First-principles data

Formula	Space group	System	Functional	Remark	Result
Al$_3$Ni	Pmmm	(001) in-plane biaxial strain of -0.8%	vdW-DF	-	lowest zone-center optical phonon frequency (negative if imaginary) 112.2 cm^-1
Cu$_2$K$_4$PSb	Amm2	-	GGA-PBEsol	-	lowest zone-center optical phonon frequency (negative if imaginary) 60.20 cm^-1
Mo$_3$NP	Cmcm	-	GGA-PBEsol	-	lowest zone-center optical phonon frequency (negative if imaginary) -93.48 cm^-1
PdPt$_2$Fe	Pmmm	-	GGA-PBEsol	-	lowest zone-center optical phonon frequency (negative if imaginary) 81.05 cm^-1
Ti$_2$U	Fd$\bar{3}$m	-	GGA-PBEsol	-	lowest zone-center optical phonon frequency (negative if imaginary) 72.28 cm^-1
In$_2$TiZr$_3$C$_2$	P3m1	-	GGA-PBEsol	-	lowest zone-center optical phonon frequency (negative if imaginary) 64.94 cm^-1
TiNb6Ge	Amm2	-	MACE-MPA-0 (machine-learned potential)	-	lowest zone-center optical phonon frequency (negative if imaginary) 94.60 cm^-1
V$_2$NbCr$_3$N$_6$	P3m1	-	PET-OMat-S (machine-learned potential)	-	lowest zone-center optical phonon frequency (negative if imaginary) 74.43 cm^-1
InAlMgSiO$_6$	R3	-	MACE-MPA-0 (machine-learned potential)	-	lowest zone-center optical phonon frequency (negative if imaginary) 183.8 cm^-1
Zn$_4$CdMgTe$_6$	P3m1	-	PET-OMat-S+D3(BJ) (machine-learned potential)	-	lowest zone-center optical phonon frequency (negative if imaginary) 20.26 cm^-1
ZrPo	P6$_3$/mmc	+0.5% [1$\bar{1}$00] uniaxial strain	r²SCAN	-	lowest zone-center optical phonon frequency (negative if imaginary) 92.22 cm^-1
Pd$_6$YSb	P4/mmm	-	GGA-PBEsol	-	lowest zone-center optical phonon frequency (negative if imaginary) 66.58 cm^-1
Al$_3$N$_2$As	I$\bar{4}$m2	(001) in-plane biaxial strain of +1.5%	r²SCAN	-	lowest zone-center optical phonon frequency (negative if imaginary) 151.7 cm^-1
SnMo$_2$ZrSe$_8$	P2/m	-	GFN1-xTB (tight binding)	doubtful: it relaxed to a cell whose proportions differ from the given one's by over 8%	lowest zone-center optical phonon frequency (negative if imaginary) -155.7 cm^-1
Sc$_2$GeO$_5$	C2/c	uniaxially strained by +2% along [010], zero transverse strain	r²SCAN	-	lowest zone-center optical phonon frequency (negative if imaginary) 100.2 cm^-1; ⟨ε$_∞$⟩ 3.675; long-wavelength index of refraction (isotropic average) 1.917
KLi$_2$AsI$_6$	R$\bar{3}$	-	MACE-MPA-0 (machine-learned potential)	-	lowest zone-center optical phonon frequency (negative if imaginary) 39.14 cm^-1